Computed values

Within HSE06 on r²SCAN geometries, an O atom (bonded to 3 Ga; 3.11 Å from the defect) at an O vacancy holding two H (charge +2; as one H on metal and a hydroxyl; the missing O was bonded to 3 Ga; nearest metals Ga at 1.8 Å, Ga at 2.0 Å, Ga at 2.2 Å, Ga at 3.1 Å and Zn at 3.6 Å) in amorphous GaZnO_x (Ga/Zn = 5/1) (remark: such values missed their lab check; a learned potential made the glass) is found to have a quadrupole coupling C_Q of ¹⁷O of 4.25 MHz. Within rev-vdW-DF2, the transition state for diffusion of O into the Al-terminated NiAl(100) surface (the most weakly bound atom of an adsorbed layer of 10.6 O atoms/nm² (7 per cell), with the others left on the surface, between its most stable site on the surface and that up to 2.15 Å deep) (remark: the layer reconstructs the surface, and other reconstructions may be lower; a whole plane shifted sideways, so it may depend on the slab's size; the saddle leads to a state with a displaced host atom) is found to have a height of O above the clean surface's top atoms of 0.41 Å, a distance from O to the nearest Al of 1.80 Å, a distance from O to the nearest Ni of 2.20 Å, a distance from O to the nearest other O of the layer of 2.46 Å and a Bader charge of O of -1.65 e. The etch step (*O)3SiF + HF(g) + HF(g) → (*O)2SiF2 + *OH + HF(g) (HF breaking the Si-O back bond, with a second HF as the proton's relay) on amorphous SiO2 with 4.1 OH per nm² (at a site where one Si atom starts bonded to F at 1.59, O at 1.60, O at 1.62, O at 1.63 Å, 1.45 nm² cell) was studied in transition-state theory on HSE06-D3(BJ)//r²SCAN+rVV10 (remark: r2SCAN+rVV10 missed its lab check on barriers; a higher saddle may lie on the way; one patch of a glass that a learned potential made; one site of one small amorphous model; the reference surface relaxed to a lower form; the surface is metastable, as it has a lower form), where its log10 of the rate constant of crossing the barrier in s⁻¹ (from the adsorbed state, 25 °C) equals -6.9, its log10 of the rate constant of crossing the barrier in s⁻¹ (from the adsorbed state, 250 °C) equals 1.1 and its log10 of the rate constant of crossing the barrier in s⁻¹ (from the adsorbed state, 600 °C) equals 5.4. Within rev-vdW-DF2, the band of the bend of OH bonded to Ga and In (mixed with the Hf-O stretch of OH bonded to Hf and In; the lower in wavenumber of 2 such; one mode per cell) at the reacting site before the step O-H* + O-HfCl3* → (O)2HfCl2* + HCl (earlier: HfCl4 binds at O-H and loses Cl as HCl) on a-InGaZnO4 surface at a coverage of 6.9 OH/nm² (1.2 nm² cell) (remark: such values missed their lab check in r2SCAN+rVV10; one small patch, and a learned potential made the glass) is found to have a harmonic wavenumber of 571 cm-1.